Simulation summary

Crystal & Space group & Functional & Elastic constant C44 [GPa] & ν_VRH & Polycrystalline longitudinal sound velocity [km s⁻¹] & Polycrystalline transverse sound velocity [km s⁻¹] & Debye temperature derived from elastic moduli [K] \\
\hline
ordered Sn₀.₅Ge₀.₅S₀.₅Se₀.₅ & R3m & MACE-MPA-0 (machine-learned potential) & 16.60 & 0.311 & 3.100 & 1.623 & 185.8 \\
Mn₂CoAl₃ & P4/mmm & MACE-MPA-0 (machine-learned potential) & 129.6 & 0.248 & 6.777 & 3.922 & 555.7 \\